DFT results

r2SCAN meta-GGA gives UEuO4 (Cmmm) a mass per unit volume of 8.07 g/cm^3, a decomposition energy ΔEd (compound minus competing phases) of 112 meV/atom and a cohesive energy of 6.62 eV per atom. r²SCAN+rVV10 predicts that VAgCs2Te4 (Fddd) has a mass per unit volume of 5.03 g/cm^3, a decomposition energy ΔEd (compound minus competing phases) of 34 meV/atom and a cohesive energy of 3.20 eV per atom. r2SCAN meta-GGA gives ZrSm2PbO7 (Ama2) a mass per unit volume of 7.74 g/cm^3 and a decomposition energy ΔEd (compound minus competing phases) of 33 meV/atom. r2SCAN meta-GGA predicts that ZrAs2O7 (P21/c) has a mass per unit volume of 3.67 g/cm^3, a decomposition energy ΔEd (compound minus competing phases) of -28 meV/atom and a cohesive energy of 5.14 eV per atom.